First-principles data

According to scalar-relativistic MP2, an isolated pair of neutral Ne and Sb atoms (lowest electronic state found, relative to the separate atoms) (remark: not checked against measurements) has a potential energy of interaction with the atoms 0.5 Å apart of 1002.5 eV, a potential energy of interaction with the atoms 0.6 Å apart of 570.7 eV, a potential energy of interaction with the atoms 0.7 Å apart of 348.4 eV, a potential energy of interaction with the atoms 0.8 Å apart of 223.7 eV, a potential energy of interaction with the atoms 0.9 Å apart of 143.8 eV and a potential energy of interaction with the atoms 1 Å apart of 90.27 eV.
At the PBE0-D3(BJ)/SMD//B3LYP-D4 level, Ge–H bond scission in GeH₃-H by F⁻(aq) (adduct-free direct pathway, 1 M etchant, 3 added explicit waters) (remark: this method missed its lab check; the change with temperature is unreliable; ωB97M-V's barriers for Ge and SiGe are far above those from measured etch rates) shows a base-10 logarithm of the per-bond Eyring rate in s⁻¹ at 80 °C and an etchant concentration of 1 mol L⁻¹ of -12.2.
According to LAK, Na₃Pt₄Ge₄ (space group I-43m, cubic) (at the r2SCAN equilibrium geometry) has a ρ₀λ product (constant mean free path approximation) of 25.0 ×10⁻¹⁶ Ω m².
At the harmonic transition-state theory on optB88-vdW//rev-vdW-DF2 level, the reaction Mo((CH3)3CN)2* + O* → Mo(CH3C(CH2)(CH3)N)((CH3)3CN)* + OH* on Mo(321) (remark: the same calculation in rev-vdW-DF2 missed its lab check on barriers) shows a log10 of the forward reaction rate per site in s⁻¹ at unit coverages and 200 °C of 1.0, a log10 of the forward reaction rate per site in s⁻¹ at unit coverages and 300 °C of 3.1, a log10 of the forward reaction rate per site in s⁻¹ at unit coverages and 400 °C of 4.5 and a log₁₀(k_−1/s⁻¹), reverse step, per site with θ = 1 for each reacting adsorbate, T = 300 °C of 1.1.
According to scalar-relativistic LDA, an isolated neutral Cl–Hf atom pair (lowest-energy electronic solution found, vs. two non-interacting atoms) (remark: not checked against measurements) has a potential energy of interaction with the atoms 0.7 Å apart of 528.4 eV, a potential energy of interaction with the atoms 0.8 Å apart of 323.3 eV and a potential energy of interaction with the atoms 0.9 Å apart of 200.1 eV.
At the HSE06 on r²SCAN geometries level, an O atom (bonded to 1 In, 1 Ga and 1 Zn at 1.86 to 2.12 Å) in amorphous In-Ga-Zn oxide (In:Ga:Zn = 2:1:1) (defect-free, quenched sample 7) (remark: such values missed their lab check; a learned potential made the glass) shows a ¹⁷O C_Q of 3.47 MHz.
At the HISS level, H_i in a-In-Ga-Zn-O (In:Ga:Zn = 2:2:1) (simulation cell of 168 atoms, sample ID 3, Fermi level at the conduction band bottom, energies vs. ½H₂) (remark: a learned potential made the glass; the activation energy is too high, to judge by measurements) shows a formation plus migration energy for long-range diffusion, from the lowest-energy site, charge state +1 of 0.82 eV.
According to scalar-relativistic r²SCAN, an isolated neutral Si–Mo atom pair (energy: CM frame, scattering: classical, potential: repulsive part, state: lowest found) (remark: not checked against measurements) has a σMT(E = 100 eV) of 3.76 Å², a σMT(E = 300 eV) of 2.26 Å², a σMT(E = 1000 eV) of 1.10 Å² and a σMT(E = 3000 eV) of 0.525 Å².
At the DFT (r2SCAN) level, an N DB with three Ga back bonds near the SiO₂/GaN interfaces on the polar faces (0.8 Å into the GaN from interface 2, the N face, (000-1), of GaN against SiO2, total charge 0, reaction: N• + H2 → N-H + H) (remark: one path at one site in one model; a higher saddle may be missing; only H's modes are counted; not checked against measurements) shows a forward-barrier shift from zero-point motion with hydrogen of 0.062 eV, a change in forward barrier height due to zero-point energy, deuterated of 0.044 eV, a ZPE(transition state) − ZPE(final state) for hydrogen of 0.035 eV, a zero-point correction to the reverse barrier with deuterium of 0.024 eV, a ZPE(final state) − ZPE(initial state), H isotope of 0.027 eV and a zero-point energy correction to the reaction energy, with deuterium of 0.019 eV.
According to r²SCAN ΔSCF on r²SCAN+rVV10 geometries, an O atom (bonded to C, and to Ga of the surface) of intact adsorbed HCOOH on amorphous InGaZnO4 with 6.9 OH per nm² (coverage 0.86 per nm²) (remark: its lab check passed, but had no case like this; one small patch, and a learned potential made the glass; the surface is metastable, as it has a lower form) has a BE(O 1s) relative to E_vac of the surface prior to adsorption (single-line experimental calibration) of 537.34 eV, a XPS chemical shift of O 1s from the substrate component of 2.79 eV, an initial-state contribution to the O 1s core-level shift relative to the substrate peak of 1.29 eV and a final-state relaxation term in BE(O 1s) − BE(substrate O 1s) of 1.50 eV.
According to optB88-vdW//rev-vdW-DF2, the reaction PH3* → PH2* + H* on Si-terminated CoSi2(111) (remark: not checked against measurements) has a ΔrE for separately adsorbed species of -0.11 eV.
According to ωB97X-D3(BJ), the vapor-phase oxidative insertion of the acetylacetonate complex Rh(acac) into HCl yielding RhH(acac)Cl (acac: acetylacetonate) (remark: a ground state's spin is unsure) has a standard entropy of activation at 298 K (p° = 1 bar) on the triplet surface with respect to infinitely separated reactants of -129.9 J/(mol K) and a zero-point energy contribution to the activation enthalpy relative to the separated reactants on the triplet pathway of -2.3 kJ/mol.
According to transition-state theory on rev-vdW-DF2//r²SCAN+rVV10, the reaction SiH2Cl2(g) → SiHCl2* + H* (dissociative adsorption) at the two atoms of the upper terrace's last dimer (bare Si and bare Si) on clean Si(001)-(2×1) with rebonded SB steps (A = 4.73 nm² per surface cell) (remark: r2SCAN+rVV10 missed its lab check on barriers; the steps were kept buckled, though a level form with spins is lower in some methods) has a log10[k(800 °C)/s⁻¹], starting from the adsorbed state of 9.9 and a log10[k(1000 °C)/s⁻¹], starting from the adsorbed state of 10.2.
At the ωB97M-V//ωB97X-D3(BJ) level, the gas-phase dissociation Ru(MeCp)H⁺ → RuH + MeCp⁺ (remark: not checked against measurements; a ground state's spin is unsure) shows a dissociation energy (T = 0 K) of 4.78 eV.
At the collision-limit rate theory on ωB97M-V//ωB97X-D3(BJ) level, the gas-phase ligand exchange SiH3N(CH3)2 + AlI3 → SiH3I + Al(N(CH3)2)I2 (remark: not checked against measurements; no saddle was found, and the real rate may be far lower; the pair may be trapped as a complex) shows an upper bound on log10 k_HPL at 100 °C (k in cm³/molecule/s) of -11.9, an upper bound on log10 k_HPL at 200 °C (k in cm³/molecule/s) of -11.5, an upper bound on log10 k_HPL at 300 °C (k in cm³/molecule/s) of -11.2 and an upper bound on log10 k_HPL at 400 °C (k in cm³/molecule/s) of -11.0.
According to r²SCAN on r²SCAN+rVV10 geometries, a surface O atom (bonded to 3 Sn; 2.0 Å below the surface's top heavy atom; one of 12 alike) of rutile SnO₂(110) fluorinated to 4.7 bridging and 4.7 terminal F atoms nm⁻² has a ground-state partial charge on O from Bader analysis of -1.27 e and a q_Bader(O) with the core hole (hole charge included) of -0.78 e.